- ZrCl4 adsorbed on hydroxylated monoclinic HfO2(-111), with 2.3 terminal OH, 2.3 bridging OH and 2.3 H2O per nm², coverage 0.76 per nm², intact: RPBE-D3//r2SCAN+rVV10 (remark: not checked against measurements; a bond of the surface opens) binding energy to the surface (negative if bound) -1.94 eV
- N2H4 adsorbed on Ru(0001) precovered with 6.9 Cl per nm², 1.02 nm² cell: RPBE//rev-vdW-DF2 (remark: the same calculation in rev-vdW-DF2 missed its lab check on clean surfaces) ΔE_ads (negative for stable adsorption) -0.59 eV, change in adsorbate binding energy from the clean surface (positive = weakened, negative = strengthened) 0.20 eV